rVV10 gives Sn₂Sb₂Te₅ [P-3m1, #164] a bulk modulus of 37 GPa.
DFT (PBEsol) gives HfGeO₄ (hafnium germanate) [P-42₁m, #113] a bulk modulus of 219 GPa. Experiment gives HfGeO4 (I41/a) a bulk modulus of 242 GPa.
DFT (PBEsol) predicts that ordered Sc₀.₅In₀.₅Zr₂N₃ [C2/m, #12] has a bulk modulus of 238 GPa.
DFT (PBEsol) gives ordered In₀.₇₅Ga₀.₂₅Se₀.₂₅S₀.₇₅ [Pm, #6] (remark: doubtful: it relaxed to a cell whose proportions differ from the given one's by over 8%) a bulk modulus of 34 GPa.
PET-OMAD-S (machine-learned potential) gives ZrSi₂C₃ [Imm2, #44] a bulk modulus of 182 GPa.
r2SCAN meta-GGA gives BaLaPt₂Zn₂ [P-3m1, #164] a bulk modulus of 68 GPa.
WC gives KLiS [P-6m2, #187] a bulk modulus of 28 GPa.
EAM (force field) gives ZrTaWMo [Pm, #6] a bulk modulus of 209 GPa.
DFT (PBEsol) predicts that Sc₂CoPt₃Ag₂ [Fmmm, #69] has a bulk modulus of 173 GPa.
DFT (PBEsol) gives Ag₂CS₃ [P2₁/m, #11] a bulk modulus of 30 GPa.
r2SCAN meta-GGA gives La₃GaC [Pm-3m, #221] a bulk modulus of 59 GPa.
SevenNet-0+D3(BJ) (machine-learned potential) gives TiSnPtS6 [R3] (remark: doubtful: it relaxed to a cell whose proportions differ from the given one's by over 8%) a bulk modulus of 43 GPa.
PET-OMAD-S (machine-learned potential) gives Be2AsP7 [P1] a bulk modulus of 54 GPa.
DFT (PBEsol) gives Sr₂CaTe₃ [P-3m1, #164] a bulk modulus of 37 GPa.
DFT (PBEsol) gives ScCuRhSi2 [I-4m2] a bulk modulus of 153 GPa.
HSE06 hybrid DFT predicts that LiZrIrGe [F-43m] has a bulk modulus of 166 GPa.
HSE06 hybrid DFT gives NaYRuH₆ [F-43m, #216] a bulk modulus of 72 GPa.
PET-OMat-S (machine-learned potential) predicts that HgPb₂Sn₃Te₆ [C2/m, #12] has a bulk modulus of 36 GPa.
DFT-LDA gives K₃InBr₄ [I4/mmm, #139] a bulk modulus of 22 GPa.
EAM (force field) gives Ag₄CuAl₅ [P-6m2, #187] (remark: doubtful: it relaxed to a cell whose proportions differ from the given one's by over 8%) a bulk modulus of 108 GPa.
DFT (PBEsol) predicts that SrAgZnGa [R3m, #160] has a bulk modulus of 47 GPa.
SevenNet-l3i5+D3(BJ) (machine-learned potential) gives ordered Sc₀.₂₅Ga₀.₂₅Al₀.₅N [Cm, #8] a bulk modulus of 179 GPa.
DFT (PBEsol) gives KRhSe₂ [R3m, #160] a bulk modulus of 58 GPa.
MACE-MPA-0 (machine-learned potential) gives ZrNbMo [I4mm, #107] a bulk modulus of 150 GPa.
MACE-MPA-0 (machine-learned potential) predicts that BaPdAgGa [R3m] has a bulk modulus of 42 GPa.
DFT (PBEsol) gives IrB₂ (iridium diboride) [Pmmn, #59] a bulk modulus of 294 GPa.
PET-MAD-S 1.6 (machine-learned potential) gives Ba₂CaAu [P4/mmm, #123] a bulk modulus of 20 GPa.
DFT (PBEsol) gives CuGa₃As₂Te₂ [P-4m2, #115] a bulk modulus of 61 GPa.
DFT (PBEsol) gives NbMo₄Pt₂Cu [P-4m2, #115] a bulk modulus of 263 GPa.
HSE06 hybrid DFT gives Ca₄Ni [Pm-3m, #221] a bulk modulus of 24 GPa.
PET-MAD-S 1.6 (machine-learned potential) gives SrAg₆F₈ [R-3, #148] a bulk modulus of 62 GPa.
PET-OMAD-S (machine-learned potential) gives Pt4AlGe3 [Pm] a bulk modulus of 158 GPa.